DFT results

Neutral V_Cl (1-fold site) in Cl5 K1 Sn2 (Fmmm, no. 69) (32-atom supercell, referenced to the pure elements) was studied in GGA-PBE, where its E_f equals 2.70 eV.

Within GGA-PBEsol, a freestanding sheet of Mo1 S1 Te1 (P6₃mc, no. 186) (thickness of 3 layers) is found to have a work function Φ of 3.42 eV.